Computed values

[r²SCAN] CuAu-ordered CuInS2 (space group P-4m2, no. 115), Ti substituting for In, 1-in-8 replacement: cell spin magnetic moment = 1 μ_B, maximum local spin moment = 0.790 μ_B
[LDA] SiCl2 (space group Pnma, no. 62), P substituting for Si, 1-in-8 replacement (remark: doubtful): cell spin magnetic moment = 0.204 μ_B, maximum local spin moment = 0.016 μ_B
[PBEsol+SOC] indium gallium aluminum nitride (InGaAl2N4) (space group P-42c, no. 112), neutral Al vacancy (site 1 of 2), calculated in a cell of 32 atoms: cell spin magnetic moment = 2.999 μ_B, maximum local spin moment = 0.450 μ_B, maximum absolute site-resolved orbital moment m_orb = 0.000 μ_B
[TPSSh] zinc-blende AlAs (space group F-43m, no. 216), Nb substituting for Al, 1-in-27 replacement: cell spin magnetic moment = 2 μ_B, maximum local spin moment = 1.291 μ_B
[HSE] barium scandium iridium oxide (BaScIrO6) (space group P312, no. 149), neutral Ba interstitial, calculated in a cell of 27 atoms: cell spin magnetic moment = 8 μ_B, maximum local spin moment = 1.508 μ_B
[HLE17] tungsten oxide (WO3) (space group P-421m, no. 113), In substituting for W, 1-in-8 replacement: cell spin magnetic moment = 3.003 μ_B, maximum local spin moment = 0.816 μ_B
[r²SCAN] 3R-CuInO2, Mn substituting for In, 1-in-7 replacement: cell spin magnetic moment = 4 μ_B, maximum local spin moment = 3.966 μ_B
[LDA] Hf2SnGeO8 (space group Pmmm, no. 47), neutral Hf vacancy (site 2 of 3), calculated in a cell of 24 atoms: cell spin magnetic moment = 3.923 μ_B, maximum local spin moment = 0.365 μ_B
[HSE] Al4P2AsSb (space group I-4, no. 82), Se substituting for P (site 1 of 2), 1-in-8 replacement (remark: doubtful): cell spin magnetic moment = 0.000 μ_B, maximum local spin moment = 0.000 μ_B
[r2SCAN+rVV10] Tl4SiS4 (space group Cc, no. 9), Hg substituting for Tl (site 1 of 4), 1-in-16 replacement: cell spin magnetic moment = 1 μ_B, maximum local spin moment = 0.197 μ_B
[r²SCAN] potassium gallium chromium oxide (KGaCr2O8) (space group C2/m, no. 12), neutral K interstitial, calculated in a cell of 36 atoms: cell spin magnetic moment = 1 μ_B
[r2SCAN+rVV10] KIBr2 (space group R-3m, no. 166), Se substituting for Br, 1-in-14 replacement: cell spin magnetic moment = 1 μ_B, maximum local spin moment = 0.356 μ_B
[mBJ] TlHgInCl6 (space group P312), neutral Li interstitial, 27-atom cell (remark: doubtful): cell spin magnetic moment = 1 μ_B, maximum local spin moment = 0.172 μ_B
[r2SCAN+D3(BJ)-ATM] hexagonal perovskite Ba5Nb4O15, Na substituting for Ba (site 3 of 3), 1-in-5 replacement: cell spin magnetic moment = 0.997 μ_B, maximum local spin moment = 0.168 μ_B
[GGA-PBEsol] cadmium zinc oxide (CdZn6O7) (space group C2, no. 5), N substituting for O (site 1 of 4), N doping level: 7.14% (remark: doubtful: the moment doesn't fit the electron count, so bands are partly filled on this k-mesh): cell spin magnetic moment = 0.875 μ_B, maximum local spin moment = 0.301 μ_B
[GGA-PBEsol] Sn3PS4F3 (space group R3, no. 146), neutral interstitial H, calculated in a cell of 33 atoms: cell spin magnetic moment = 0.996 μ_B, maximum local spin moment = 0.128 μ_B
[r²SCAN] cinnabar-phase CdTe, vanadium substituting for Cd, 1-in-12 replacement: cell spin magnetic moment = 3 μ_B, maximum local spin moment = 2.760 μ_B
[HSE06+D3(BJ)] VSn4S3Se7 (space group P3m1), Sb substituting for Sn (site 2 of 4), 1 in 12 (remark: doubtful: the cells may differ in a second way, such as a distortion that only some of them made, so their differences needn't come from the stated change): cell spin magnetic moment = 3.148 μ_B
[N12] AlN (space group F-43m), Ag substituting for Al, 1 in 27: cell spin magnetic moment = 2 μ_B, maximum local spin moment = 0.338 μ_B
[GGA-PBEsol] MgCd4ZnTe6 (space group P3m1), Tl substituting for Cd (site 3 of 4), 1 in 12 (remark: doubtful): cell spin magnetic moment = 0.333 μ_B, maximum local spin moment = 0.056 μ_B
[r²SCAN] Ga3Al5P5As3 (space group Cm), neutral P vacancy (site 4 of 5), 32-atom cell (remark: doubtful): cell spin magnetic moment = 1 μ_B
[r2SCAN+D3(BJ)] Ca5Ge3O11 (space group P-1, no. 2), Ga substituting for Ge (site 2 of 3), 1-in-6 replacement: cell spin magnetic moment = 1 μ_B, maximum local spin moment = 0.539 μ_B
[BEEF-vdW] InAlO3 (space group R3), Zn substituting for Al (site 2 of 2), 1 in 8: cell spin magnetic moment = 0.999 μ_B, maximum local spin moment = 0.129 μ_B
[OFR2] CsAgS3 (space group C2/c), Sb substituting for S (6-fold site), 1 in 24: cell spin magnetic moment = 0.999 μ_B, maximum local spin moment = 0.245 μ_B